Calculated properties

Crystal, Symmetry, System, Theory, Remark, Binding energy (positive for attraction) [eV]
Mo, Im-3m, "B-N pair (interstitial B and interstitial N), 108-site supercell, 3.66 Å apart, sharing 1 host neighbour, B beside 6 Mo, N beside 6 Mo", r2SCAN, "not checked against measurements; the interaction reaches far, so further shells and periodic images may matter", 0.429